Calculated properties

PtSSe (space group P-3m1), sheet, 1 layer by HSE06+D3(BJ) => computed band-gap energy 2.28 eV
Co2Ga2Ge (space group P-3m1), Tl substituting for Ga, 1 in 12 by r²SCAN => energy of substitution 1.79 eV
wurtzite-stannite copper cadmium germanium sulfide (space group Pmn21), Hg at the Cd position (Hg(Cd)), 1 of 4 replaced by vdW-DF3-opt1 (remark: doubtful: it includes the strain energy of another functional's geometry) => energy of substitution 0.95 eV
cubic ordered LiCl0.75Br0.25 (space group Pm-3m), Hg at the Li position (Hg(Li)) (next to 6 Cl), 1 of 16 replaced by LDA => total spin magnetic moment of the cell 0.926 μ_B, maximum atom-resolved spin moment 0.357 μ_B
orthorhombic BaScCuTe3 (space group Cmcm) by HSE06 => computed max. energy gap near E_F 0.887 eV, computed HOMO-LUMO energy gap ΔE_HL 0.887 eV
fluorite-type PtSn2, Ta at the Pt position (Ta(Pt)), 1 of 8 replaced by r2SCAN-L (remark: doubtful: it includes the strain energy of another functional's geometry) => energy of substitution 2.60 eV
tetragonal NaCd2InS4(100) surface (space group I-42m), 6.0-Å-thick slab by HSE06 => ionization potential (IP) 6.28 eV
orthorhombic BaLaNO(010) surface (space group Pca21), 8.6-Å-thick slab by HSE06 => ionization potential (IP) 2.07 eV
triclinic In3Ga3NP4As (space group P1) by HSE06 => cell volume per atom 21.4 Å3/atom
trigonal ordered WS0.5Se1.5 (space group P3m1), neutral native W interstitial (W(i)), relative to the pure elements, supercell of 48 atoms by PET-OMat-S (machine-learned potential) (remark: doubtful: it includes the strain energy of another functional's geometry) => E_f 5.36 eV
rhombohedral CoCuSn4(11-20) surface (space group R-3m), 8.8-Å-thick slab by PBEsol (remark: doubtful) => density of states within about 0.2 eV of the Fermi energy 0.417 states/eV per atom
CsCl-type ScPt(110) surface, 9.2-Å-thick slab by HSE06 (remark: doubtful: it includes the strain energy of another functional's geometry) => surface energy γ 1.25 J m-2
triclinic Cu5As2O10 (space group P-1) by r²SCAN => lattice parameter along the a axis 5.151 Å, unit cell dimension b 6.204 Å, cell length c 6.305 Å
tetragonal Sr3BeN2O(110) surface (space group P4/mmm), 13.2-Å-thick slab by r²SCAN => ionization potential (IP) 2.89 eV
tetragonal MnPd12Au3 (space group P4/mmm), Co at the Pd position (Co(Pd)) (site 5 of 5), 1 of 24 replaced by PET-OMat-S (machine-learned potential) => energy of substitution 0.39 eV
monoclinic TiMnO4 (space group P21/c), S at the O position (S(O)) (next to 1 Mn and 2 Ti), 1 of 24 replaced by HSE06 => energy of substitution 4.77 eV
cubic Laves phase EuPt2, Fe at the Pt position (Fe(Pt)), 1 of 16 replaced by HSE06 (remark: doubtful) => density of states within about 0.4 eV of the Fermi energy 0.506 states/eV per atom
orthorhombic Ca2BiPO6 (space group Cmc21) by r2SCAN+D4 => electron effective mass 0.93 m0
tetragonal ZrTiGe (space group I4/mmm), Hf at the Ti position (Hf(Ti)), 1 of 10 replaced by HSE06 => energy of substitution 0.36 eV
triclinic InSb3S2Te4 (space group P1), neutral S-on-Te antisite defect (S(Te)) (next to 1 S, 3 Sb and 2 Te), relative to the pure elements, supercell of 30 atoms by optB86b-vdW (remark: doubtful: it includes the strain energy of another functional's geometry) => E_f -0.23 eV
IrInO4 (space group P21/c), neutral In-on-Ir antisite, 24-atom cell by PBEsol => density of states within about 0.4 eV of the Fermi energy 0.525 states/eV per atom
MgSc2CSn (space group P2/m), Cd substituting for Mg, 1 in 6 by HSE06 => density of states within about 0.4 eV of the Fermi energy 0.112 states/eV per atom
monoclinic BiTeS (space group C2/m) by rMS-RPBEl (remark: doubtful: it includes the strain energy of another functional's geometry) => formation enthalpy -0.14 eV per atom
tetragonal magnesium difluoride(001) surface, 13.8-Å-thick slab by r2SCAN+D4 => computed band-gap energy 7.02 eV [measured: bulk MgF2 (P42/mnm): optical gap 11.8 eV (single crystal, approximate one-photon absorption edge)]